Computed values

According to DFT (PBEsol), the (110) surface of Ag3Cu7 (P4mm) (7.7 Å film) has a surface energy of 1.49 J/m². According to hybrid DFT (HSE06), a neutral In-on-Sb antisite (site 3 of 6) in InAl2Sb3 (Pm) (48-atom cell, from the pure elements) (remark: doubtful: it includes the strain energy of another functional's geometry) has a formation energy of 2.56 eV. At the DFT (r2SCAN) level, the (11-20) RbCdInCl6 surface (P312) (6.7 Å thin film) shows a calculated band gap of 3.93 eV. According to hybrid DFT (HSE06), KMgAuSe2 (P2/c) has a calculated widest gap near the Fermi level of 2.976 eV and a calculated gap between filled and empty levels of 2.976 eV. At the sX-LDA level, BaSrLa2N2Se2 (Pc) (remark: doubtful: it includes the strain energy of another functional's geometry) shows an energy of mixing from BaLaNSe and SrLaNSe in the Pca21 structure of 10.84 meV/atom. According to r²SCAN+D3(BJ)-ATM, substitutional iridium on the tantalum site (Ir_Ta) in M'-YTaO4 (on 1 of 4 sublattice sites) has a substitution energy of 9.46 eV. According to SOGGA, SrPdZn (Pnma) has a density of states within about 0.4 eV of the Fermi level of 0.411 states/eV per atom. According to DFT (LDA), the (010) In4PAs3 surface (Cm) (8.5 Å thin film) has an electron affinity of 4.18 eV. According to DFT (PBEsol), a neutral vanadium monovacancy (v_V) in V2ZnN (P63/mmc) (32-atom simulation cell, with respect to the elemental phases) has a formation energy of 2.30 eV. According to PET-OMAD-S (machine-learned potential), CdMg2S2Se (Cm) has a shear modulus (Hill average) of 15.95 GPa, a Young's modulus (Hill average) of 43.50 GPa, a Poisson's ratio (Hill average) of 0.364, a longitudinal speed of sound in a polycrystal of 4.644 km/s, a transverse speed of sound in a polycrystal of 2.150 km/s and an elastic Debye temperature of 248.6 K. According to hybrid DFT (HSE06), a neutral aluminum monovacancy (V_Al) (site 3 of 3) in Ga2Al5P7 (Imm2) (28-atom supercell) (remark: doubtful: the moment doesn't fit the electron count, so bands are partly filled on this k-mesh) has a calculated widest gap near the Fermi level of 1.095 eV, a calculated gap between filled and empty levels of 0.000 eV, a net spin moment of the cell of 1.5 μB and a largest spin moment on one atom of 0.317 μB. According to CAM-B3LYP, substitutional selenium on the boron site (Se_B) in Mg3BN3 (P63/mmc) (on 1 of 8 sublattice sites) has a calculated gap between filled and empty levels of 4.469 eV, a net spin moment of the cell of 1 μB and a largest spin moment on one atom of 0.183 μB.